Computed values

* As substituting for Si at the coincidence interface of Si-terminated CoSi2(111) with Si-terminated 3C-SiC(111), one solute atom per 1.10 nm², matched at 9:13 surface cells, rotated by 13.9°, SiC strained by 1.5% and 1.5%: RPBE (remark: not checked against measurements; an idealized interface, with no sites tried inside the SiC) energy of the solute at its most stable segregation site minus that on a substitutional site in bulk CoSi₂ -0.65 eV
* amorphous oxide with a metal composition of In:Ga:Zn = 5:1:6, Ga atom (neighbours O at 1.81, 1.85, 1.93, 1.95 and 2.09 Å; nearest metal In at 3.02 Å), pristine, quenched model 4: LAK ΔSCF on r2SCAN geometries (remark: not checked against measurements; a learned potential made the glass) Ga 2p XPS binding energy shift vs. the mean over Ga atoms in the defect-free film -0.19 eV
* bond scission in Ta(NH)F₂* to give TaF₂* and NH* on the N-terminated ε-TaN(10-11) slab: harmonic transition-state theory on optB88-vdW//rev-vdW-DF2 (remark: the same calculation in rev-vdW-DF2 missed its lab check on barriers; the saddle has no imaginary mode on a rigid slab) log10(kf/s⁻¹) at 200 °C 5.1, log10(kf/s⁻¹) at 300 °C 6.4, log10(kf/s⁻¹) at 400 °C 7.4, base-10 logarithm of the per-site reverse rate constant in s⁻¹ at 300 °C and unit coverages 8.0
* the aqueous reaction HF + GeHF3 → GeF4 + H2, undissociated molecules at 1 mol/L in pure water, no explicit solvent: ωB97M-V/SMD//B3LYP-D4 (remark: checked against only a few measurements; the continuum hydrates HF too weakly) free-energy change ΔG from reactants to products at 25 °C 13.6 kJ/mol, electronic reaction energy ΔE 18.1 kJ/mol